adsorbate-free Ta (110) facet, surface Ta atom (bonded to H and 10 Ta, and to C and Ga of the adsorbate; 0.1 Å above the adsorbate-free surface's top heavy atom) beside reacted GaEt3 (split into C2H5Ga (on Ta), C2H5 (on Ta), C2H4 (on Ta) and H (on Ta)), coverage 0.81 per nm² by r2SCAN+rVV10 (remark: other products may be lower) => bond distance R(Ta–H) 1.97 Å, smallest bond length d(Ta–Ta) 2.82 Å, largest bonded Ta–Ta distance 3.38 Å, bond length between surface Ta and adsorbate C 2.19 Å, bond length between surface Ta and adsorbate Ga 2.72 Å
near-interface N vacancy complexed with 2 H atoms for Si3N4 on the polar faces of GaN, 1.4 Å into the GaN from interface 1, the Ga face, (0001), of GaN against Si3N4 by DFT (r2SCAN) (remark: one site in one model; shallow levels aren't counted; the passivant doesn't stay bonded at the defect; its depth differs with its charge) => preferred charge state in the p-type limit (Fermi level at the GaN VBM) 3 e, stable defect charge state at EF = EC of GaN 1 e
reaction [Zr(OH)4(H2O)2] + C8H6O4 ⇌ [Zr(C8H4O4)(OH)2(H2O)3] + H2O in aqueous solution, ligand, in any protonation state: phthalate by PBE0-D3(BJ)/SMD//B3LYP-D4 with 12 explicit outer waters (remark: not checked against measurements, and ωB97M-V/SMD's mean absolute error on binding constants is 2.5 log units) => log K at 25 °C 7.7
Mg3CdTe4 [#215], W_i, an ordered alloy by r2SCAN+rVV10 with HSE06 band edges (remark: a lower state may be missing; a further charge may be stable) => most positive thermodynamically stable charge state 3 e, lowest charge state that is stable 0.00 e